At the DFT (r2SCAN) level, Ga$_{5}$PAs$_{4}$ (space group I$\bar{4}$m2) (+1.6% (001) biaxial strain, out-of-plane dimension fixed) shows a lowest optical phonon at the zone centre (negative if imaginary) of 65.04 cm⁻¹.